Calculated properties

crystal	symmetry	case	theory	remark	result
the gas-phase reaction ZrCl3(NiPr2) → ZrCl3(NHiPr) + propene	-	-	transition-state theory on CCSD(T)//PBE0-D3(BJ)	not checked against measurements	log10(k∞/s⁻¹) at 200 °C -16.8; log10(k∞/s⁻¹) at 300 °C -11.4; log10(k∞/s⁻¹) at 400 °C -7.5
SiH2N(C(CH3)(NCH(CH3)2))(CH(CH3)2) adsorbed on Co/Si-terminated CoSi(100)	-	-	rev-vdW-DF2	-	N–Si bond length in the adsorbate 1.96 Å; longest intra-adsorbate Si-H bond length 1.51 Å
YCoAl2	Cmcm, #63	r2SCAN structure, axes a < c < b	LAK	-	areal ballistic conductance for transport normal to the (111) plane 0.607 ×10¹⁵ S/m²
gaseous YCp	-	name: (cyclopentadienyl)yttrium	B2GP-PLYP-D3(BJ)//ωB97X-D3(BJ)	a ground state's spin is unsure	singlet–triplet electronic energy gap (E_T − E_S) 0.49 eV
amorphous indium gallium zinc oxide with an atomic ratio of In:Ga:Zn = 1:1:2	-	Zn atom (with a share of the trapped electrons; neighbours O at 1.94 and 2.01 Å; nearest metal Zn at 2.50 Å; 3.21 Å from the defect) at an O vacancy holding one H (charge -1; as H on metal; the missing O was bonded to 1 Ga and 2 Zn; nearest metals Ga at 1.8 Å, Zn at 2.0 Å, Zn at 2.6 Å, Zn at 3.2 Å and Zn at 3.7 Å)	r2SCAN	such values missed their lab check; a learned potential made the glass; it may ionize in a larger cell; metals trap two of the electrons, and in HSE06 such forms are almost never as stable as charge +1; includes a lasting rearrangement of the glass	QCC C_Q for Zn-67 37.3 MHz; quadrupolar asymmetry 0.49
amorphous indium gallium zinc oxide with an atomic ratio of In:Ga:Zn = 2:1:1	-	O atom (bonded to 1 In and 2 Ga; 3.23 Å from the defect) at interstitial H (charge -1; as H on metal; nearest metals Ga at 1.7 Å, Ga at 1.7 Å, Ga at 2.8 Å, Ga at 3.1 Å and Zn at 3.3 Å)	LAK on r2SCAN geometries	such values missed their lab check; a learned potential made the glass; usually not the lowest form at this charge	¹⁷O quadrupole coupling C_Q (eQV_zz/h) 4.86 MHz
isolated He⁰–Te⁰ atom pair	-	lowest electronic state found, relative to the separate atoms	scalar-relativistic CCSD(T)	not checked against measurements	pair interaction energy at an interatomic distance of 0.35 Å 624.5 eV; pair interaction energy at an interatomic distance of 0.4 Å 444.9 eV; pair interaction energy at an interatomic distance of 0.45 Å 327.2 eV; pair interaction energy at an interatomic distance of 0.5 Å 247.5 eV; pair interaction energy at an interatomic distance of 0.6 Å 149.7 eV; pair interaction energy at an interatomic distance of 0.7 Å 93.01 eV
F on O's site in amorphous In-Ga-Zn oxide (In:Ga:Zn = 2:3:1)	-	at an O site originally bonded to Ga at 1.91 Å, Zn at 1.95 Å, Zn at 1.98 Å, In at 2.20 Å	HISS	a learned potential made the glass; not checked against measurements; one site in one model; the ion has left its site, so it's more like an interstitial near a neutral vacancy; a lower form of another sort isn't counted	(-/+) level's depth below the conduction band minimum 0.15 eV
monoclinic zirconia	P21/c, #14	Cr interstitial migration, path: the lowest for long-range travel along one line, charge +3	r2SCAN	a rival form or path lies close; not checked against measurements	volume of migration, defined as +∂E_m/∂p 4.1 Å3
amorphous Al2O3 on amorphous SiO2	-	Al atom (bonded to 1 F at 1.74 Å, 3 O at 1.76 to 2.09 Å and 1 Si at 2.40 Å; bonded to the added F; 2.2 Å into the amorphous Al2O3 from the interface) at an O vacancy with added F (charge -1; 1.1 Å into the amorphous Al2O3 from the interface) in a stack	HSE06 ΔSCF	atoms' shifts narrowly missed their lab check; one small model of the interface; atoms move off their sites; the frozen core made Al's shifts 12% off in test molecules	Al 2p core-level shift with respect to the mean binding energy in the interior of a-Al2O3 without the defect -1.33 eV
Cu	Fm-3m	step along [1-10] on the (110) surface, unreconstructed, one layer high, from the vicinal (5 5 -1) surface with terraces 8.9 Å wide, for the Cu atom with 9 neighbours within 3.03 Å	PBEsol	-	outward relaxation perpendicular to the vicinal surface relative to the bulk-terminated position -0.01 Å; mean bond-length relaxation (d − d_bulk)/d_bulk -0.7 %; centre of gravity of the occupied d states referenced to the Fermi energy -2.57 eV
2H-molybdenum disulfide	P63/mmc, #194	C-F pair (C(S)–F(S)), 2H polytype, at the measured lattice, charge -1, atom: Mo with 1 C at 1.99 Å, 1 F at 2.23 Å and 4 S at 2.39 to 2.40 Å, 2.0 Å from the defect	HSE06 ΔSCF on r2SCAN geometries	such values missed their lab check, which had only other elements	Mo 3d BE shift vs. pristine crystal -0.33 eV
reaction cyclo[CH2CH2CH2CH2CH]* → cyclo[CH2CH2CH2CHCH]* + H* on Si-terminated ZrSi2(021) (axes c < a < b)	-	-	harmonic transition-state theory on RPBE//rev-vdW-DF2	-	log10(k_f/s⁻¹) at 200 °C -3.2; log10(k_f/s⁻¹) at 300 °C -0.4; log10(k_f/s⁻¹) at 400 °C 1.5; log10 of the reverse rate constant in s⁻¹ at 300 °C, per site at unit coverages 1.8
4H-silicon carbide	-	substitutional Ca impurity at the Si site, on the 2a site with 4 C neighbours at a mean 1.88 Å	DD-RSH-CAM	-	nearest-neighbor Ca-C distance (charge state +1) 2.24 Å; Ca displacement from the ideal lattice site, charge state +1 0.12 Å; nearest-neighbor Ca-C distance (charge state 0) 2.23 Å; Ca displacement from the ideal lattice site, charge state 0 0.21 Å; nearest-neighbor Ca-C distance (charge state -1) 2.23 Å; Ca displacement from the ideal lattice site, charge state -1 0.17 Å
isolated O⁰–Ne⁰ atom pair	-	lowest electronic state found, classical scattering by the repulsive part of the potential, by centre-of-mass energy	scalar-relativistic CCSD(T)	not checked against measurements	momentum-transfer cross section at 100 eV 1.49 Å²; momentum-transfer cross section at 300 eV 0.817 Å²; momentum-transfer cross section at 1000 eV 0.354 Å²; momentum-transfer cross section at 3000 eV 0.127 Å²
magnesium oxide	-	missing O atom, charge +1, spin 1/2, about Oh symmetry, nucleus: O with 6 Mg at 2.08 to 2.14 Å, 2.08 Å from the atom with the most spin, mean of 12 alike	PBEsol on HSE06 geometries	-	isotropic hyperfine parameter a for ¹⁷O -14.0 MHz; ¹⁷O anisotropic hfi parameter (A∥ − a)/2 -2.78 MHz; quadrupolar coupling constant χ of oxygen-17 -0.57 MHz; Voronoi spin population of the atom 0.019 electrons
amorphous In-Zn oxide (In:Zn = 1:1)	-	O atom (neighbours Zn at 1.92 Å (which has 4 O), In at 2.15 Å (6 O), In at 2.18 Å (6 O), In at 2.26 Å (6 O)), defect-free, quenched sample 4	HSE06 ΔSCF on r2SCAN geometries	not checked against measurements; a learned potential made the glass	O 1s core-level binding energy shift relative to the O average in the defect-free film -0.36 eV
parallel-stacked WS2-on-MoS2 heterobilayer in the AbA BcB configuration	-	sites lettered from the bottom, anions in capitals, strained to a common lattice, in an applied vertical field D/ε0, positive upward, atoms held fixed	r2SCAN+rVV10	not checked against measurements	out-of-plane electronic polarizability per unit area divided by ε_0 (slope of potential step vs. field) 10.20 Å
reaction CH* → C* + H* on Si-terminated tetragonal MoSi2(112)	-	-	harmonic transition-state theory on RPBE//rev-vdW-DF2	the surface itself rearranges	log10(k_f/s⁻¹) at 200 °C -5.6; log10(k_f/s⁻¹) at 300 °C -2.3; log10(k_f/s⁻¹) at 400 °C 0.0; log10 of the reverse rate constant in s⁻¹ at 300 °C, per site at unit coverages 5.1
BH3 over Ru(0001) partly covered by a (2×2) O adlayer of one-quarter monolayer in hcp threefold hollows	-	coverage 0.99 per nm², intact	vdW-DF2	at best metastable, as a reacted form is lower in r2SCAN+rVV10	shortest interfacial B-Ru bond, adsorbate B to substrate Ru 2.27 Å
the aqueous cleavage of the Si-O bond of Si(OSiH3)2F-OSiH3 (a cluster model of SiO2) by water (helped by NH3)	-	3 further explicit waters, etchant at 1 mol/L, associative path	ωB97M-V/SMD//B3LYP-D4	this method missed its lab check	E_el(reactant complex) − E_el(separated reactants) -40.3 kJ/mol; E_el(TS1) − E_el(separated reactants) for Si–O bond formation with H transfer -18.1 kJ/mol; ΔE_elec of the first intermediate (adduct) vs. separated reactants -78.0 kJ/mol; electronic energy change from the isolated reactants to transition state 2 (2 transfers of hydrogen) -14.8 kJ/mol; electronic energy change on forming the second intermediate (an adduct) from the isolated reactants -19.4 kJ/mol; electronic energy of INT3 (adduct) relative to the separated reactants -22.4 kJ/mol
AlN(10-10), with one NH2 on each top Al and one H on each top N	-	reaction N-H* + N-AlMe(OiPr)* → (N)2Al(OiPr)* + CH4 (later ligand exchange; following N-H* + AlMe2(OiPr) → N-AlMe(OiPr)* + CH4; the grafted Al is bonded to one N and one NH2 of the surface), 0.93 nm² cell	transition-state theory on RPBE//r2SCAN+rVV10	r2SCAN+rVV10 missed its lab check on barriers; may be largely strain	log10 of the rate coefficient for crossing the barrier, in s⁻¹, at 100 °C -5.5; log10 of the rate coefficient for crossing the barrier, in s⁻¹, at 200 °C -1.7; log10 of the rate coefficient for crossing the barrier, in s⁻¹, at 300 °C 0.9; log10 of the rate coefficient for crossing the barrier, in s⁻¹, at 400 °C 2.6
the aqueous reaction H3PO4 + Hf(OH)3(OHf(OH)3) → P(O)(OH)2(OHf(OH)3) + Hf(OH)4	-	undissociated molecules at 1 mol/L in pure water, no explicit solvent	LC-ωPBE-D3(BJ)/SMD//B3LYP-D4	checked against only a few measurements	free energy of reaction ΔG_r (T = 25 °C) -24.4 kJ/mol
scandium trialuminide	Pm-3m, #221	substitutional Ti impurity at the Sc site	RPBE	not checked against measurements	ΔE_f relative to the most stable Ti site (Al-rich limit set by E_f = 0 for a native defect) 0.00 eV; ΔE_f relative to the most stable Ti site (Sc-rich limit set by E_f = 0 for a native defect) 0.48 eV; relative formation energy of Ti (most stable site = 0) at chemical potentials midway between the two limits 0.00 eV